cubic double perovskite Ba2ScOsO6 / r2SCAN meta-GGA / average Bader volume of Ba: 21.2 Å3 / average Bader volume of Sc: 8.3 Å3 / average Bader volume of Os: 10.5 Å3 / average Bader volume of O: 12.4 Å3
tetragonal Pt3 Rh1 Sn4 Sr2 (P-4m2, No. 115) / r2SCAN meta-GGA / average Bader volume of Sr: 19.0 Å3 / average Bader volume of Rh: 22.7 Å3 / average Bader volume of Pt: 27.5 Å3 / average Bader volume of Sn: 21.3 Å3